reaction NbF5(g) + 9/2 SiH3N(CH3)2(g) → NbSi2(s) + 9/2 CH3NCH2(g) + 5/2 SiF2(g) + 9 H2(g) by r²SCAN+rVV10//rev-vdW-DF2 (remark: this method missed its lab check, putting depositions too far uphill) => electronic reaction energy 8.17 eV, reaction free energy with each gas at 1 bar (200 °C) 0.64 eV, reaction free energy with each gas at 1 bar (300 °C) -0.69 eV, reaction free energy with each gas at 1 bar (400 °C) -2.02 eV
solid molybdenum formation via MoCl4(g) + 4/3 NH3(g) → Mo(s) + 2/3 N2(g) + 4 HCl(g) by RPBE//rev-vdW-DF2 (remark: this method missed its lab check, putting depositions too far uphill) => electronic reaction energy 1.76 eV, reaction free energy with each gas at 1 bar (200 °C) 0.06 eV, reaction free energy with each gas at 1 bar (300 °C) -0.22 eV, reaction free energy with each gas at 1 bar (400 °C) -0.50 eV